First-principles data

Compound & Space group & System & Theory & Remark & Result \\
\hline
MgAg3Ga3 & R-3 & (10-11) surface, 12.2 Å film & OFR2 & - & workfunction 4.11 eV \\
trigonal Sn₂NbBa₃O₉ & P-3m1, No. 164 & - & TASK & doubtful: the average over energy may be far from the value at the Fermi level itself, and can even change the other way & D(E) averaged from about 0.4 eV below to about 0.4 eV above E_F 0.300 states/eV per atom \\
hexagonal ZnPtBa(11-20) surface & P-6m2, No. 187 & film thickness 4.4 Å & DFT-PBEsol & - & γ_surf 0.69 J/m^2 \\
tetragonal GaAlLi₂Te₄ & I-4, No. 82 & - & DFT-PBEsol & - & compression modulus 30 GPa \\
monoclinic BeAs₂ & C2/c, No. 15 & Li-for-Be substitution (Li_{Be}) (site 1 of 2), 12.5% Li-doped & DFT (LDA) & - & computed electronic gap between occupied and empty levels 0.000 eV \\
tetragonal NbTi₂Sb & P4/mmm, No. 123 & - & N12 & - & cell volume per atom 17.4 A^3/atom \\
rhombohedral GaSF & R3m, No. 160 & sheet, layer number N = 1 & HISS & doubtful & IP 8.20 eV \\
VMoSe3Te & Imm2 & - & HSE06+D3(BJ) & - & computed band gap E_g 0.00 eV \\
monoclinic BiSrO₂Br(010) surface & P2₁/m, No. 11 & film thickness 8.5 Å & HSE12 & - & IP 6.57 eV \\
cubic PdFe₄Hf & F-43m, No. 216 & neutral Hf vacancy (V_{Hf}), 24-atom supercell, referenced to the pure elements & DFT-HSE06 & doubtful: it includes the strain energy of another functional's geometry & formation enthalpy 3.34 eV \\
tetragonal ordered AlP₀.₂₅As₀.₇₅ & P-4m2, No. 115 & - & DFT-r2SCAN & - & unit-cell parameter a 3.981 angstrom; lattice parameter c 11.24 angstrom \\
tetragonal USbSe(100) surface & P4/nmm, No. 129 & film thickness 10.2 Å & DFT (LDA) & - & net spin moment 0.83 μB per atom \\
trigonal VMo₂WSe₈ & P3m1, No. 156 & neutral native W interstitial (Wᵢ), 36-atom supercell, referenced to the pure elements & rVV10 & - & formation enthalpy 2.38 eV \\
trigonal Y₃PSe₂(10-10) surface & P-3m1, No. 164 & film thickness 13.8 Å & rMS-RPBEl & - & workfunction 3.22 eV \\
La3RhNi2Sn3 & - & (10-10) film, about 13 Å thick (on the ordered crystal's own axes), with Y for the outermost La & DFT-HSE06 & - & computed band gap E_g 0.00 eV \\
hexagonal Al₆Cu₃Sr₂(10-10) surface & P-62m, No. 189 & film thickness 6.7 Å & v2-sregTM & - & computed band gap E_g 0.00 eV \\